DFT results

crystal & system & theory & e²qQ/h for ⁶⁹Ga [MHz] & Voronoi spin population of the atom [electrons] \\
\hline
GaN & fluorine–boron defect pair (F_i–B_Ga), charge 0, spin 1/2, about Cs symmetry, nucleus: Ga with 4 N at 1.90 to 1.96 Å, 4.41 Å from the atom with the most spin, mean of 2 alike & PBEsol on HSE06 geometries & 6.65 & 0.007 \\